{"formula": "PtRhSr2Ba6", "sg": "Fm-3m", "xc": "r2SCAN", "electronic DOS at the Fermi energy [per eV per atom]": 0.93}
{"formula": "Ce5Si4", "sg": "P4_12_12", "xc": "r2SCAN", "electronic DOS at the Fermi energy [per eV per atom]": 1.30}
{"formula": "GaIn4Ag2", "sg": "C2/m", "xc": "r2SCAN", "electronic DOS at the Fermi energy [per eV per atom]": 0.37}
{"formula": "La2Rh3CuAl4", "sg": "P-4m2", "xc": "r2SCAN", "electronic DOS at the Fermi energy [per eV per atom]": 0.68}
{"formula": "W3V13", "sg": "Amm2", "xc": "r2SCAN", "electronic DOS at the Fermi energy [per eV per atom]": 1.41}
{"formula": "W4AlS8", "sg": "F-43m", "xc": "r2SCAN", "electronic DOS at the Fermi energy [per eV per atom]": 0.61}
{"formula": "Ga5Ir2Sr", "sg": "Immm", "xc": "r2SCAN", "electronic DOS at the Fermi energy [per eV per atom]": 0.42}
{"formula": "ZnAuSr", "sg": "P-6m2", "xc": "r2SCAN", "electronic DOS at the Fermi energy [per eV per atom]": 0.51}
{"formula": "Zr3NiIr2Ga2Al", "sg": "Amm2", "xc": "r2SCAN", "electronic DOS at the Fermi energy [per eV per atom]": 0.42}
{"formula": "Y3PtIn5", "sg": "P-62m", "xc": "r2SCAN", "electronic DOS at the Fermi energy [per eV per atom]": 0.27}
{"formula": "ScPd5", "sg": "P-62m", "xc": "r2SCAN", "electronic DOS at the Fermi energy [per eV per atom]": 0.39}
{"formula": "Al2Cr", "sg": "Cmcm", "xc": "r2SCAN", "electronic DOS at the Fermi energy [per eV per atom]": 0.29}